Within r²SCAN-D4//ωB97X-D3(BJ), the gas-phase silylation Co(EtCp)2 + SiH4 → Co(EtCp)(SiH3) + EtCpH (EtCpH: 1-ethylcyclopentadiene) (remark: not checked against measurements) is found to have a ΔH_rxn at 298 K of 180.8 kJ/mol.
The complex formed by a barium atom occupying a hafnium lattice site and a sulfur atom occupying an oxygen lattice site in monoclinic hafnium oxide (charge state +2, at the O site coordinated by 3 Hf at 2.04–2.14 Å) was studied in DFT-r2SCAN (remark: such values missed their lab check), where its initial-state ΔBE(O 1s) vs. defect-free crystal (single atom at r = 1.7 Å from defect center) equals 2.31 eV, its initial-state ΔBE(O 1s) vs. defect-free crystal (single atom at r = 1.8 Å from defect center) equals 2.24 eV, its initial-state ΔBE(O 1s) vs. defect-free crystal (single atom at r = 3.1 Å from defect center) equals 0.81 eV, its initial-state O 1s core-level binding-energy shift relative to the perfect crystal (single atom 3.2 Å from the defect center, lower value of the 2 inequivalent sites at that distance) equals -0.02 eV, its initial-state O 1s core-level binding energy shift relative to the pristine crystal for an atom 3.2 Å from the defect center (higher value of 2 inequivalent site types at that distance) equals 1.12 eV and its initial-state ΔBE(O 1s) vs. defect-free crystal (single atom at r = 3.3 Å from defect center) equals 0.75 eV.
Within rev-vdW-DF2, the band of the Si-O stretch of O bonded to Al and Si (mixed with the Al-O stretch of O bonded to Al and Si; one mode per cell) at the reacting site before the step Al-O-H* + HfCl4 → Al-O-HfCl3* + HCl (earlier: AlMe3 monomer binds at O-H and loses Me as CH4, then H2O replaces the grafted group's Me with OH, releasing CH4 (twice)) on Q³ α-cristobalite SiO2(101) surface (4.9 SiOH nm⁻²) (cell covering 1.6 square nanometres) (remark: not checked against measurements) is found to have an IR intensity per cell with the field normal to the surface of 140 km/mol.
gaseous IrH(SiH2Cl)Cl(PF3)3 was studied in ωB97X-D3(BJ), where its magnitude of the dipole moment equals 2.02 D.
Within r²SCAN+rVV10, polar orthorhombic (Pca21) ZrO2 with Ho on 6.25% of the cation sites and compensating vacancies on 1.56% of the O sites (stress-free, one quasi-random Zr30Ho2O63 cell) (remark: not checked against measurements) is found to have a lattice constant a of 5.281 angstrom, a unit-cell edge b of 5.076 angstrom and a cell parameter c of 5.111 angstrom.
Within r²SCAN with half a core hole, an O atom (neighbours Ga at 1.91 Å (which has 4 O), In at 2.11 Å (5 O), In at 2.17 Å (6 O), Ga at 2.19 Å (5 O)) in amorphous In-Ga mixed oxide with a molar In-to-Ga ratio of 2:1 (sample 1, generated by quenching, no defect introduced, smeared by 1 eV, energy axis anchored to the peak position measured for ZnO) (remark: such values missed their lab check; a learned potential made the glass) is found to have a X-ray absorption onset E_onset at the O K edge (0.25 Mb criterion) of 532.01 eV, a normalized first moment of the O K-edge XAS spectrum over 528–548 eV of 539.00 eV, a photon energy of the 1st of 5 absorption maxima at the oxygen K edge of 533.6 eV, an O K-edge absorption peak energy (2nd of 5 peaks) of 535.2 eV, an O K-edge XAS peak energy E_peak (3rd of 5) of 537.2 eV and an O K-edge NEXAFS peak position (4th of 5) of 539.6 eV.
the dissociation of CH3C(CH3)CH3* into CH3C(CH2)CH3* and H* on the Si-terminated (112) surface of tetragonal WSi2 precovered with 14.5 Si/nm² (1.24 nm² of surface per periodic cell) was studied in optB88-vdW//rev-vdW-DF2 (remark: not checked against measurements; the surface itself rearranges; the layer rearranges into a lower form than its reference; an adsorbed state may be short-lived; the search may have missed a lower arrangement of the layer), where its ΔE of reaction with adsorbates at infinite separation equals -0.95 eV.
Within harmonic transition-state theory on r²SCAN+rVV10//rev-vdW-DF2, the reaction AlH3(N(CH3)3)* → AlH3* + N(CH3)3* on Ir(111) precovered with 3.1 acac per nm² (1.61 nm² cell, acac: acetylacetonate) (remark: the same calculation in rev-vdW-DF2 missed its lab check on clean surfaces' barriers; the layer has a lower arrangement that the search missed; the barrier may be far too high, as the path may not begin at the reactant's lowest pose; the layer rearranges into a higher form than its reference, and a lower one may exist; the search may have missed a lower arrangement of the layer; any barrier to entering the layer is left out; only an estimate, as no saddle converged; may be too fast, as any rise to the separated fragments isn't counted) is found to have a log₁₀ of the reaction probability per gas-surface collision at 300 °C, without blocking by the layer of 0.0.
Within transition-state theory on RPBE//r²SCAN+rVV10, the etch step (*C)3Si• + PF5(g) → (*C)3SiF + PF4(g) (the dangling bond taking F from PF5) on (0001) face of 4H-SiC with one hydrogen atom bonded to every surface silicon atom (computational cell spanning 0.98 nm² in the surface plane) (remark: r2SCAN+rVV10 missed its lab check on barriers; on the hexagonally stacked one of this polytype's two terraces; semilocal DFT tends to lower or remove radicals' barriers) is found to have a common logarithm of the rate in s⁻¹ per empty site for crossing the barrier from the gas at 1 Torr and 25 °C of -10.0, a common logarithm of the rate in s⁻¹ per empty site for crossing the barrier from the gas at 1 Torr and 250 °C of -4.6 and a common logarithm of the rate in s⁻¹ per empty site for crossing the barrier from the gas at 1 Torr and 600 °C of -1.4.
Within harmonic transition-state theory on RPBE//rev-vdW-DF2, the reaction MoCp2Cl2* + O* → Mo(cyclo[CCHCHCHCH])CpCl2* + OH* on Mo(110) precovered with 9.1 O per nm² (1.75 nm² of surface per periodic cell) (remark: the barrier may be far too high, as the path may not begin at the reactant's lowest pose; may be too fast, as any rise to the separated fragments isn't counted) is found to have a log10 k_fwd (s⁻¹ per site, unit coverages) at 200 °C of -4.8, a log10 k_fwd (s⁻¹ per site, unit coverages) at 300 °C of -1.7 and a log10 k_fwd (s⁻¹ per site, unit coverages) at 400 °C of 0.6.
Within DFT-r2SCAN, an O atom (bonded to 2 In and 1 Zn; 2.54 Å from the defect) at an O vacancy holding one H (charge +1; as H on metal; the missing O was bonded to 4 In; nearest metals In at 2.0 Å, In at 2.4 Å, In at 2.4 Å, In at 2.9 Å and In at 3.4 Å) in amorphous In-Zn mixed oxide with a molar In-to-Zn ratio of 5:1 (remark: not checked against measurements; a learned potential made the glass; without the cell's charged background, about 0.2 eV higher per unit of positive charge; with the core hole its sign may differ) is found to have an O 1s BE shift (initial state only) vs. mean O BE of the defect-free film of 0.04 eV and an initial-state O 1s core-level binding energy shift relative to the same atom in the defect-free structure of 0.04 eV.
The recoil ejection of Al(NH3) from the surface of AlN(0001) terminated by NH2 on 75 % and NH3 on 25 % of the top-layer Al atoms (outward momentum normal to the surface imparted to the entire Al(NH3) moiety, attached via 3 Al–N bonds with its Al lying 2.54 Å beneath the topmost atom, 1.00 nm² simulation cell, 0 K) was studied in r²SCAN molecular dynamics (remark: not checked against measurements; a weaker kick already tears the group apart; the threshold for a recoil of one of its atoms alone could be quite different), where its threshold recoil energy (at which the Al leaves as Al) equals 23.1 eV.
Within r²SCAN on HSE06 geometries, an yttrium atom occupying a zirconium lattice site in zircon-type ZrSiO4 (charge +1, spin 1, about C1 symmetry, nucleus: Y with 8 O at 2.20 to 2.61 Å, part of the defect, 2.61 Å from the atom with the most spin) is found to have a spin density integrated over the atom's Voronoi cell of 0.002 electrons.
Within r²SCAN+rVV10, the reaction O(surface) + H2S(g) → S(surface) + H2O(g) on initially bare rutile GeO2(110), after replacing 2.8 O per nm² by S (simulation cell with a 1.07 nm² cross-section parallel to the surface) (remark: not checked against measurements; sensitive to the slab's thickness) is found to have an average ΔE of reaction over the coverage range from zero to the present coverage of 0.13 eV and a coverage-averaged reaction energy, 1.9 nm⁻² → this coverage of 0.30 eV.
zinc segregated at the Mo(110)∥Si-terminated 3C-SiC(111) coincidence interface (Γ = 1/0.84 atoms/nm², 6:5 interface supercell, twisted by 19.5°, SiC lattice strained 2.3% and 0.2%) was studied in DFT-PBEsol (remark: not checked against measurements; an idealized interface, with no sites tried inside the SiC), where its min E_seg vs. substitutional solute in bulk Mo (E_seg < 0: segregation favored) equals -0.09 eV.
Within DFT-r2SCAN, the complex formed by an oxygen atom occupying a phosphorus lattice site and the gallium vacancy in zinc blende gallium phosphide (q = -2, C3v) (remark: the cell may be too small) is found to have an O–Ga separation averaged over 3 neighbours of the defect's oxygen atom (64-site supercell, single-k-point sampling) of 2.001 angstrom and a total magnetic moment (spin contribution) of 0 Bohr magnetons.